Simulation summary

N12 predicts that C14H8Se2 (#61) (at 2 GPa) has a direction-averaged hole mass mh (harmonic mean) of 1.288 m_e.